compound & system & method & remark & energy change on moving the solute from a substitutional site in bulk Cu to the segregation site [eV] \\
\hline
Si solute at a Σ17 [001](410) symmetric tilt GB in fcc Cu & best interstitial site found, one segregated atom per 0.79 nm² of boundary plane & DFT-r2SCAN & this method missed its lab check & -0.04 \\